## bare Ge(001)-2×1, band of the symmetric As-H stretch of AsH2 bonded to Ge (one mode per cell) at the reacting site after the step AsH3(g) → AsH2* + H* (at the two atoms of one dimer (bare Ge and bare Ge)), 2.6 nm² cell
rev-vdW-DF2 results
remark: the product may have lower forms
bond length averaged over the stretching bonds: 1.543 Å

## α-quartz SiO₂(101̄0) with a vicinal silanol density of 7.6 nm⁻², etch step (*O)3Si(OH) + H2O(g) → (*O)2Si(OH)2 + *OH (H2O breaking the Si-O back bond, with a neighbouring group of the surface as the proton's relay), 1.31 nm² cell
transition-state theory on HSE06-D3(BJ)//r2SCAN+rVV10 results
remark: r2SCAN+rVV10 missed its lab check on barriers
log10(r/s⁻¹) for barrier crossing per vacant site from the gas at 1 Torr and 25 °C: -32.9
log10(r/s⁻¹) for barrier crossing per vacant site from the gas at 1 Torr and 250 °C: -18.3
log10(r/s⁻¹) for barrier crossing per vacant site from the gas at 1 Torr and 600 °C: -10.5
log10(k/s⁻¹) for barrier crossing from the adsorbed state at 25 °C: -31.8
log10(k/s⁻¹) for barrier crossing from the adsorbed state at 250 °C: -13.2
log10(k/s⁻¹) for barrier crossing from the adsorbed state at 600 °C: -3.4

## SiCl4 adsorbed on Si-terminated C54-TiSi2(111) precovered with 3.3 (Cp) per nm², 1.82 nm² cell
RPBE//rev-vdW-DF2 results
remark: the same calculation in rev-vdW-DF2 missed its lab check on clean surfaces; the clean surface's cell may differ in width
adsorption energy relative to that on the clean surface (positive = destabilized): 0.14 eV

## bare Al(111), ordered monolayer of the phosphonic acid C11H25O4P (R-PO(OH)2 → RPO3H* + ½ H2, R = 11-hydroxyundecyl), 3.63 molecules per nm², 1 per cell
r2SCAN+rVV10 on rev-vdW-DF2 geometries results
remark: not checked against measurements
surface work function prior to functionalisation: 4.17 eV

## clean m-HfO₂(1̄11), ligand transfer O* + TaF5 → O-TaF4* + F*, which hands F to a top Hf atom (originally bonded to 6 O), 1.31 nm² cell
transition-state theory on HSE06-D3(BJ)//r2SCAN+rVV10 results
remark: not checked against measurements; a higher saddle may lie on the way
log10(k/s⁻¹) from the adsorbed state at 150 °C: 3.4
log10(k/s⁻¹) from the adsorbed state at 250 °C: 5.0
log10(k/s⁻¹) from the adsorbed state at 350 °C: 6.1

## gas-phase protolysis Co(acac)2 + HN(CH3)2 → Co(N(CH3)2)(acac) + Hacac, Hacac: acetylacetone (enol), acac: acetylacetonate
ωB97M-V//ωB97X-D3(BJ) results
remark: this method missed its lab check on transition metals' reaction enthalpies
ΔrH(298 K): 157.2 kJ/mol
reaction free energy ΔG at 100 °C and 1 bar: 144.6 kJ/mol
reaction free energy ΔG at 200 °C and 1 bar: 141.4 kJ/mol
reaction free energy ΔG at 300 °C and 1 bar: 138.1 kJ/mol
reaction free energy ΔG at 400 °C and 1 bar: 134.9 kJ/mol

## bixbyite In2O3 (Ia-3), Al on In's site next to Mo on In's site, charge +1, spin 1, on the In site with 6 O at a mean 2.18 Å and the In site with 6 O at a mean 2.19 Å, about C1 symmetry, nucleus: Mo with 6 O at 2.01 to 2.17 Å, part of the defect and with the most spin
hybrid DFT (HSE06) results
remark: transition-metal guests' couplings missed their lab check; the orbital term is left out, and may be large
A_iso(⁹⁵Mo): 83.9 MHz
anisotropic ⁹⁵Mo hyperfine constant b (A∥ = a + 2b): -10.4 MHz

## zirconium disilicide (Cmcm), vacancy-mediated migration of tin, on Si's site, paired with a vacancy of Si, axes c < a < b
DFT (r2SCAN) results
QB(Sn, TS) from Bader charge analysis: -0.27 e
magnetic moment of Sn at the transition state: 0 Bohr magnetons
relaxation volume ΔV_rel at the transition state: 6.8 Å3
shortest Sn-Si interatomic distance at the saddle point: 2.71 Å
shortest Sn-Zr interatomic distance at the saddle point: 2.86 Å